Simulation summary

Compound	Case	Theory	Remark	Vertical level above valence band of Si0.5Ge0.5 (charge -2 to -1) [eV]	Relaxation energy after the vertical transition (charge -2 to -1) [eV]	Mass-weighted displacement ΔQ between the charge states (-1/-2) [amu^½ Å]
V_Si near the SiO₂/Si₀.₅Ge₀.₅(001) interface (Si₀.₅Ge₀.₅ pseudomorphic to Si)	0.9 Å into the Si0.5Ge0.5 from interface 1, at a site bonded to 1 Ge + 2 O + 1 Si	HSE06	one site in one model; one charge is only metastable; the defect moves or rebonds away from this site; this method missed its lab check; includes rebonding	0.19	1.60	12.3